Calculated properties

TiPtSSe$_{3}$ in #6 was studied in rVV10, where its heat of formation equals -0.74 eV atom⁻¹. Within r²SCAN, Cu3Ir4Ge2 in P-3m1 is found to have a volume of 13.3 Å^3/atom.